DFT results

[r²SCAN with spin–orbit coupling] CaBi2O6 in P4_2/mnm (remark: The undoped crystal's own electrons and holes change the coefficient by 10 μV/K or more up to 10¹⁹ per cm³ at 300 K, up to 10²⁰ at 600 K and up to 10²¹ at 900 K, and the second set's often at heavier doping and lower temperature too. Those values, of which some even have their sign reversed, hang on the gap, and on giving electrons and holes the same relaxation time. r2SCAN usually makes a gap too narrow. HSE06 gives these bands a gap of 0.99 eV): relaxation-time-normalized electrical conductivity of the undoped crystal at room temperature = 0.17 ×10¹⁸ per Ω m s, relaxation-time-normalized electrical conductivity of the undoped crystal at 600 K = 1.3 ×10¹⁸ per Ω m s, relaxation-time-normalized electrical conductivity of the undoped crystal at 900 K = 3.3 ×10¹⁸ per Ω m s
[r²SCAN] GaRuO4 in P2_1/c (remark: without LO-TO splitting): highest optical phonon frequency at Γ = 780 cm⁻¹
[r²SCAN] SrMgNiH4 in P2_13 (remark: signs depend on the cell's orientation): r41 (ionic) = -1.41 pm/V
[r²SCAN+U+rVV10] O3-NiO2, T = 600 K: median velocity of phonons carrying heat along the worst-conducting direction = 1.8 km/s, τ_median of heat carriers along the axis of smallest κ = 16 ps